lithium technetium oxide (LiTcO4) [P63mc] / GGA-PBE / theoretical E_gap: 3.6 eV
barium copper tin oxide (Ba4Cu3SnO9) [Pm-3n] / r²SCAN / theoretical E_gap: 0.3 eV